{"compound": "trigonal Al2 Ga3 Y1", "space_group": "P-3m1, trigonal", "method": "GGA-PBEsol", "ρ0λ along c [10⁻¹⁶ Ω m²]": 31.89}